First-principles data

[MACE-MPA-0 (machine-learned potential)] Nb₂TaVC₄ (R-3m) (remark: without LO-TO splitting): top optical phonon = 684 cm⁻¹
[r2SCAN+SOC] HfZrN2 (Pmma): energy of formation = -1.88 eV per atom
[GLLB-SC] zinc-blende CdSe (F-43m): calculated smallest direct gap = 1.377 eV [expt.: band gap 1.7 eV (sphalerite, 300 K, direct)]
[SevenNet-l3i5 (machine-learned potential)] PbSnSe₂ (P4/mmm): lowest optical phonon at the zone centre (negative if imaginary) = -57.75 cm⁻¹